Simulation summary

* HgCu2GeSe2Te2 (space group No. 5), Tl atom occupying a Hg lattice site, 1-in-4 replacement: r2SCAN near-Fermi-level density of states (DOS, window half-width ≈ 0.4 eV) 0.112 states/eV per atom
* Ir2CuZn5 (space group I4/mmm), Ru substituting for Ir, 1 in 8: r²SCAN-L near-Fermi-level density of states (DOS, window half-width ≈ 0.4 eV) 0.342 states/eV per atom
* NiRh4Sr2Sb3 (space group No. 21): HISS near-Fermi-level density of states (DOS, window half-width ≈ 0.4 eV) 0.432 states/eV per atom, max. atomic spin moment m_s 0.960 μB
* ordered MoAs0.75P0.25 (space group No. 6), Ni atom occupying an As lattice site (site 1 of 3), 1-in-12 replacement: r2SCAN near-Fermi-level density of states (DOS, window half-width ≈ 0.4 eV) 0.589 states/eV per atom
* B2 Mo0.5W0.5, Pb atom occupying a Mo lattice site, Pb doping level: 12.5%: HSE06 near-Fermi-level density of states (DOS, window half-width ≈ 0.4 eV) 0.391 states/eV per atom
* α-yttrium dicarbide, Ba atom occupying an Y lattice site, 1-in-8 replacement: r²SCAN+D3(BJ) near-Fermi-level density of states (DOS, window half-width ≈ 0.4 eV) 0.251 states/eV per atom
* Mo4WTaP6 (space group No. 1), neutral Mo vacancy (site 4 of 4), 36-atom simulation cell: OFR2 near-Fermi-level density of states (DOS, window half-width ≈ 0.4 eV) 0.405 states/eV per atom
* Ti5C3P2 (space group R-3m), O substituting for C (site 1 of 2), 1 in 12: PBEsol near-Fermi-level density of states (DOS, window half-width ≈ 0.4 eV) 0.421 states/eV per atom
* Al9LaCa2 (space group No. 166), Sr atom occupying a La lattice site, 1-in-4 replacement: r2SCAN near-Fermi-level density of states (DOS, window half-width ≈ 0.4 eV) 0.412 states/eV per atom
* CaIr2Ge2 (space group I4/mmm), neutral Ca vacancy, 25-atom cell: PBEsol near-Fermi-level density of states (DOS, window half-width ≈ 0.4 eV) 0.346 states/eV per atom
* In9AgNi5 (space group No. 157), neutral antisite In on the Ni sublattice (next to 8 In and 3 Ni), 30-atom simulation cell: HSE06 near-Fermi-level density of states (DOS, window half-width ≈ 0.4 eV) 0.200 states/eV per atom
* gamma-zirconium monohydride (space group No. 131): r2SCAN near-Fermi-level density of states (DOS, window half-width ≈ 0.4 eV) 0.497 states/eV per atom
* Ge7C5 (space group No. 8), Mn atom occupying a Ge lattice site (site 5 of 7), 1-in-21 replacement: HSE06 near-Fermi-level density of states (DOS, window half-width ≈ 0.4 eV) 0.089 states/eV per atom, spin polarization ratio near the Fermi energy 25.46 %, total spin magnetic moment of the cell 4.671 μB, max. atomic spin moment m_s 3.821 μB
* In2PtCu3Ce4 (space group No. 38): PBEsol (remark: doubtful: the average over energy may be far from the value at the Fermi level itself, and can even change the other way) near-Fermi-level density of states (DOS, window half-width ≈ 0.4 eV) 3.658 states/eV per atom
* Ni3Cr (space group No. 123), neutral Ni vacancy (next to 12 Ni), 36-atom simulation cell: r2SCAN near-Fermi-level density of states (DOS, window half-width ≈ 0.4 eV) 1.419 states/eV per atom
* Sc5Si3 (space group No. 193), As atom occupying a Sc lattice site (8-fold site), 1-in-20 replacement: r2SCAN near-Fermi-level density of states (DOS, window half-width ≈ 0.4 eV) 0.619 states/eV per atom
* In3AsSb2 (space group No. 1): r2SCAN near-Fermi-level density of states (DOS, window half-width ≈ 0.4 eV) 0.348 states/eV per atom
* aluminum (space group No. 225), neutral interstitial O, 27-atom simulation cell: r2SCAN (remark: doubtful: the k-mesh, or the interpolation on it, may be too coarse) near-Fermi-level density of states (DOS, window half-width ≈ 0.4 eV) 0.345 states/eV per atom
* Sr5Ga5Bi (space group P-6m2): r²SCAN+SOC near-Fermi-level density of states (DOS, window half-width ≈ 0.4 eV) 0.257 states/eV per atom
* AlZn3Pt4La2 (space group No. 115), neutral antisite La on the Pt sublattice (site 2 of 3), 30-atom simulation cell: optB86b-vdW near-Fermi-level density of states (DOS, window half-width ≈ 0.4 eV) 0.637 states/eV per atom
* Ta3Si2 (space group No. 127), neutral antisite Ta on the Si sublattice, 30-atom simulation cell: PBEsol near-Fermi-level density of states (DOS, window half-width ≈ 0.4 eV) 0.517 states/eV per atom
* Y2NiGe6 (space group Pm), La substituting for Y (10-fold site), 1 in 8: HISS near-Fermi-level density of states (DOS, window half-width ≈ 0.4 eV) 0.200 states/eV per atom
* HfZr3C2 (space group P-3m1): SG4 (remark: doubtful: the average over energy may be far from the value at the Fermi level itself, and can even change the other way) near-Fermi-level density of states (DOS, window half-width ≈ 0.4 eV) 0.797 states/eV per atom
* RuMoNbC (space group No. 187), Ta atom occupying a Nb lattice site, 1-in-8 replacement: r2SCAN near-Fermi-level density of states (DOS, window half-width ≈ 0.4 eV) 0.587 states/eV per atom